Q: What does PBE give for cubic BiLi3?
A: The bulk modulus K is 28 GPa.

Q: What does PBEsol give for Fe2NF2Cl in Pmmm (lattice fixed to that of Ti2NF2Cl)?
A: The average distance from each atom to its closest neighbor is 2.060 angstrom and the average distance from the Fe site to its 4 nearest neighbors is 1.947 angstrom.

Task: estimate the PET-OMat-S (machine-learned potential) result for Al2NP in P3m1 (+1% equibiaxial strain in (0001)).
Answer: strain-induced change in total energy 1.834 meV/atom and avg. in-plane stress (+ = tension) 1.981 GPa

Task: estimate the PET-MAD-S 1.6 (machine-learned potential) result for a nanosheet of GeS (biaxial strain ε_∥ = -1.2%).
Answer: strain-induced change in total energy 1.828 meV/atom and mean normal membrane stress (tension positive) -0.615 N/m

Q: What does SevenNet-0 (machine-learned potential) give for BC2P in P2221 (-3.6% uniaxial strain along [100]) (remark: doubtful: it relaxed to a cell whose proportions differ from the given one's by over 8%)?
A: The strain-induced change in total energy is 8.506 meV/atom and the uniaxial stress (+ tensile, − compressive) is -9.026 GPa.

Task: estimate the LDA result for MgB2TiO6 in R-3.
Answer: formation enthalpy -3.0 eV atom⁻¹

Task: estimate the PBE+D3(BJ) result for ZrPb2GeO6 in I4mm (Amm2 ordering, 100% unlike pairs).
Answer: formation enthalpy -2.0 eV atom⁻¹

Task: estimate the PBE result for FeNi4Co3 in P2/m.
Answer: formation enthalpy 0.0 eV atom⁻¹

Q: What does LDA give for SnGeO2 in P4/nmm?
A: The atomic volume is 15 Å3/atom.

Task: estimate the PBE+D3(BJ) result for Ge5SSe9 in P3m1.
Answer: formation enthalpy -0.2 eV atom⁻¹

Q: What does PET-OMat-S (machine-learned potential) give for Ge3C in R3m?
A: The bulk modulus K is 82 GPa.

Q: What does PBE give for rock-salt AgCl in Fm-3m (-3% equibiaxial strain in (111))?
A: The wavenumber of the lowest-lying optical phonon at the Brillouin zone centre (negative if imaginary) is 91.44 cm^-1, the one-third of the trace of the high-frequency dielectric tensor is 5.024, the directionally averaged long-wavelength refractive index is 2.241 and the birefringence (n_e − n_o) is 0.056.
Experiment gives unstrained AgCl (NaCl type, Fm-3m) an electronic permittivity of 4.04. Experiment gives unstrained AgCl (cubic, Fm-3m) a refractive index of 2.0224 (at 1000 nm).